We ran r²SCAN on the Ti-Cu-Au compound Ti2CuAu2 [C2/m, monoclinic] and found that its states at Fermi level with spin-orbit coupling is 0.52 per eV per atom.